| formula | symmetry | method | result | observed |
|---|---|---|---|---|
| titanium tantalum niobium boride TiTa2NbB4 | Pmm2 | r²SCAN | closest B–B contact distance 1.86 angstrom; Ti–B nearest-neighbor distance 2.38 angstrom; Nb–B nearest-neighbor distance 2.39 angstrom; Ta–B nearest-neighbor distance 2.39 angstrom | - |
| LaCrO3 | Imma | HSE06 | calculated bandgap 4.28 eV | LaCrO3 (orthorhombic, Pnma): optical gap = 3.4 eV (optical measurement) |
| MgPd4Ag intermetallic | C2/m | r²SCAN | ρλ along the worst axis 16.7 ×10⁻¹⁶ Ω m² | - |
| Y2Pt3Si | R-3m | r²SCAN | incompressibility 165 GPa | - |
| PdCuAl3 intermetallic | P3m1 | r²SCAN | small-sphere absorption in water over the 400–700 nm range 13 μm²/μm³; small-sphere absorption in water over the 700–1350 nm range 7.9 μm²/μm³ | - |
| ScZr2ZnN | P4/mmm | r²SCAN | Sc-3d N(E_F) per eV per Sc atom 0.49; Zr-4d N(E_F) per eV per Zr atom 0.77; Zn-3d N(E_F) per eV per Zn atom 0.017; N-2p N(E_F) per eV per N atom 0.041 | - |
| RaS2O7 | P-1 | r²SCAN | volume per atom 15.9 A^3/atom | - |
| rubidium zinc platinum oxide Rb2ZnPt2O6 | C2/m | r²SCAN | volume per atom 14.7 A^3/atom | - |
| Na4P2O7 | P212121 | r²SCAN | VB1–VB2 splitting 0.00 eV | - |
| Pb2EuAl3O8 | Pn-3m | r²SCAN | mean atoms-in-molecules (AIM) charge on Pb 1.35 e; mean atoms-in-molecules (AIM) charge on Eu 2.12 e; mean atoms-in-molecules (AIM) charge on Al 2.57 e; mean atoms-in-molecules (AIM) charge on O -1.57 e | - |
| La3Ni8Ga intermetallic | R3m | r²SCAN | density of electronic states at ε_F 0.59 per eV per atom | - |
| lanthanum nickel germanide La4NiGe3 | Pmm2 | r²SCAN | θ_CW 84 K | - |
| niobium molybdenum oxide Nb12MoO33 | P1 | r²SCAN | VB1–VB2 splitting 0.01 eV | - |
| ZrNi9Sn2 intermetallic | P4/mmm | r²SCAN | E_f -0.23 eV per atom | - |
| bismuth zinc vanadium oxide BiZn2VO6 | P-1 | r2SCAN + SOC | magnitude of the valence-band spin splitting 0.00 meV; valence-band spin-splitting strength α_v 0.00 eV Å; conduction-band spin splitting Δ_c 0.00 meV; conduction-band spin-splitting constant α 0.00 eV Å | - |
| Mg17InAl11 intermetallic | Cm | r²SCAN | ρλ along the worst axis 19.1 ×10⁻¹⁶ Ω m² | - |